{"compound": "ZrCoBN", "space_group": "P4/nmm", "method": "r2SCAN", "formation enthalpy [eV/atom]": -1.07}
{"compound": "Rb2PdIBr3", "space_group": "Amm2, #38", "method": "r²SCAN+rVV10", "formation enthalpy [eV/atom]": -1.27}
{"compound": "W2PdPt3", "space_group": "Pmm2", "method": "r2SCAN", "formation enthalpy [eV/atom]": -0.28}
{"compound": "YPu3Te4", "space_group": "Cmmm, #65", "method": "r²SCAN+rVV10", "formation enthalpy [eV/atom]": -1.49}
{"compound": "ThIr2Zn2", "space_group": "P4/mmm, #123", "method": "r2SCAN", "formation enthalpy [eV/atom]": -0.65}
{"compound": "K8I3Br4Cl", "space_group": "R-3m, #166", "method": "r²SCAN+rVV10", "formation enthalpy [eV/atom]": -1.90}
{"compound": "WOTe7Cl5", "space_group": "Pcca, #54", "method": "r²SCAN+rVV10", "formation enthalpy [eV/atom]": -0.68}
{"compound": "V2Mo8Al", "space_group": "C2/m, #12", "method": "r2SCAN", "formation enthalpy [eV/atom]": -0.10}
{"compound": "SrCr6S8", "space_group": "R-3, #148", "method": "r2SCAN", "formation enthalpy [eV/atom]": -1.13}
{"compound": "Ca4Al", "space_group": "Ibam, #72", "method": "r2SCAN", "formation enthalpy [eV/atom]": -0.06}
{"compound": "CaCuAl", "space_group": "Pnma, #62", "method": "r2SCAN", "formation enthalpy [eV/atom]": -0.29}
{"compound": "C11H10N2O2", "space_group": "P21", "method": "r²SCAN+rVV10", "formation enthalpy [eV/atom]": -0.21}
{"compound": "Sn3O2F2", "space_group": "Pnma, #62", "method": "r²SCAN+rVV10", "formation enthalpy [eV/atom]": -1.80}
{"compound": "C20H24N6NiO4", "space_group": "P-1, #2", "method": "r²SCAN+rVV10", "formation enthalpy [eV/atom]": -0.11}
{"compound": "Ti2ZnAl", "space_group": "P4/mmm", "method": "r2SCAN", "formation enthalpy [eV/atom]": -0.36}
{"compound": "CsCmPo2", "space_group": "R-3m", "method": "r²SCAN+rVV10", "formation enthalpy [eV/atom]": -1.31}